Computed values

| compound | space group | case | method | remark | result |
|---|---|---|---|---|---|
| CsRb3K2Tl2Te4 | Pm | - | r2SCAN meta-GGA | - | conduction-band effective mass 0.64 m_e |
| RhRuHf$_{2}$ | No. 123 | - | r2SCAN meta-GGA | - | bulk resistivity at room temperature 20.4 μΩ cm |
| Pt$_{6}$ZrSi$_{4}$ | No. 187 | constrained to the ZrNi$_{6}$Si$_{4}$ lattice | r2SCAN meta-GGA | doubtful: the average over energy may be far from the value at the Fermi level itself, and can even change the other way | density of states N(E) averaged over approximately E$_{F}$ ± 0.4 eV 0.315 states/eV per atom |
| Zn$_{5}$TiSb | No. 123 | - | PET-OMat-S (machine-learned potential) | - | frequency of the lowest Γ-point optical mode (negative values denote imaginary frequencies) 71.54 1/cm |
| SnPdCa | No. 129 | constrained to the CaNiSn lattice | HISS | without LO-TO splitting | highest optical phonon frequency at Γ 220 1/cm |
| Al2S2Se | Imm2 | - | HSE06 hybrid DFT | - | computed electronic band gap 2.18 eV |
| PdAl | P213 | +2.25% shear strain between [110] and [001] | r2SCAN meta-GGA | without LO-TO splitting | highest optical phonon frequency at Γ 344 1/cm |
| Mg$_{3}$Pb$_{3}$Se$_{5}$Te | No. 156 | - | r2SCAN meta-GGA | - | hole eff. mass (directional harmonic avg.) 1.378 m_e |
| In$_{2}$RuFeSc$_{2}$ | No. 38 | uniaxial [100] strain of +1.2% | r2SCAN+rVV10 | - | E$_{strain}$ 1.344 meV per atom; applied uniaxial stress (σ > 0 for tension) 2.052 GPa |
| K4GaI5 | I4 | on the lattice of Rb4GaI5 | RS-DDH+SOC | - | computed minimum vertical band gap 5.287 eV |
| InAu$_{2}$Ta$_{2}$ | No. 139 | - | DFT (PBEsol) | - | atomic volume 18.4 Å^3/atom |
| NbScSr$_{2}$O$_{6}$ | No. 225 | constrained to the Sr$_{2}$AlNbO$_{6}$ lattice | DFT (PBEsol) | - | frequency of the lowest Γ-point optical mode (negative values denote imaginary frequencies) -207.1 1/cm; relative permittivity ε$_{r}$ (electronic contribution, averaged over directions) 4.969; long-wavelength refractive index n$_{∞}$ averaged over polarisation directions 2.229; double refraction (n$_{e}$ − n$_{o}$) 0.000 |
| CrHf$_{2}$N$_{3}$ | No. 71 | - | HISS | doubtful | atomic volume 11.2 Å^3/atom |
| Ti$_{2}$Hf | No. 187 | - | r2SCAN meta-GGA | - | phonon contribution to the basal-plane electrical resistivity at 300 K 63.98 μΩ cm; total EPC strength λ 0.575; electron mean free path (EMFP) at 300 K 2.689 nm |
| TlLi$_{2}$PBr$_{6}$ | No. 148 | - | r2SCAN+rVV10+SOC | - | atomic volume 28.9 Å^3/atom |
| LiAsF$_{6}$ (lithium hexafluoroarsenate) | No. 225 | - | HSE06 hybrid DFT | - | computed minimum vertical band gap 8.166 eV |
| Rb$_{2}$HOCl | No. 11 | - | DFT-LDA | - | atomic volume 21.7 Å^3/atom |
| K$_{2}$CsH$_{6}$N$_{3}$ | No. 8 | - | DFT (PBEsol) | - | atomic volume 15.0 Å^3/atom |
| K$_{4}$FrBr$_{5}$ | No. 71 | - | mBEEF | - | computed electronic band gap 5.01 eV |
| Zr2TiAuN | P4/mmm | - | HSE06 hybrid DFT | - | density of states N(E) averaged over approximately E$_{F}$ ± 0.2 eV 0.253 states/eV per atom; spin polarization near E$_{F}$ -2.15 %; maximum local spin moment 0.638 μ_B |
| ordered Al$_{0.25}$In$_{0.75}$N | No. 215 | - | r2SCAN meta-GGA | - | longitudinal sound velocity v$_{l}$ (polycrystalline) 6.283 km/s; aggregate shear-wave velocity V$_{S}$ 3.310 km/s; elastic-constant Debye temperature T$_{D}$ 455.6 K |
| BiMn$_{2}$ | No. 129 | - | optB88-vdW+SOC | not the ground state | density of states N(E) averaged over approximately E$_{F}$ ± 0.2 eV 0.805 states/eV per atom; maximum local spin moment 3.652 μ_B; highest atom-resolved orbital moment m$_{L}$ in absolute value 0.066 μ_B |
| IrHfLiSi | No. 216 | - | PET-MAD-S 1.6+D3(BJ) (machine-learned potential) | - | atomic volume 14.4 Å^3/atom |
| SrPt2Al | R-3m | - | PET-MAD-S 1.6 (machine-learned potential) | - | single-crystal elastic constant C44 22.83 GPa; Hill-averaged Poisson ratio 0.293; longitudinal sound velocity v$_{l}$ (polycrystalline) 3.633 km/s; aggregate shear-wave velocity V$_{S}$ 1.966 km/s; elastic-constant Debye temperature T$_{D}$ 232.6 K |
| CaAl$_{2}$S$_{4}$ (calcium thioaluminate) | No. 97 | - | r2SCAN meta-GGA | - | single-crystal elastic constant C13 20.49 GPa; single-crystal elastic constant C33 149.8 GPa; single-crystal elastic constant C44 27.99 GPa; Hill-averaged Poisson ratio 0.256; longitudinal sound velocity v$_{l}$ (polycrystalline) 5.702 km/s; aggregate shear-wave velocity V$_{S}$ 3.266 km/s |
| NaLi2P | R3m | - | HSE06 hybrid DFT | - | computed minimum vertical band gap 1.226 eV |
| LaAg2 | I4/mmm | - | PET-OMAD-S (machine-learned potential) | without LO-TO splitting | highest optical phonon frequency at Γ 131 1/cm |
| Ga$_{2}$B$_{2}$As$_{3}$Sb | No. 8 | - | PET-OMAD-S (machine-learned potential) | - | shear modulus (VRH average) 51.08 GPa; polycrystalline Young's modulus (Hill) 127.5 GPa; largest normal-mode wavenumber at the simulation cell's Brillouin-zone center 610.5 1/cm; Hill-averaged Poisson ratio 0.247; empirically predicted hardness H$_{V}$ 7.713 GPa; longitudinal sound velocity v$_{l}$ (polycrystalline) 5.215 km/s |
| ordered Hf$_{0.5}$Zr$_{1.5}$Ge$_{0.5}$Si$_{0.5}$ | No. 5 | - | rev-vdW-DF2 | - | E$_{form}$ -0.75 eV/atom |
| hcp strontium | No. 194 | - | DFT (PBEsol) | without LO-TO splitting | highest optical phonon frequency at Γ 96 1/cm |
| PdTa$_{4}$ | No. 69 | - | r2SCAN+rVV10 | - | atomic volume 17.3 Å^3/atom |
| TiRu3RhAl3 | Amm2 | - | DFT (PBEsol) | without LO-TO splitting | highest optical phonon frequency at Γ 355 1/cm |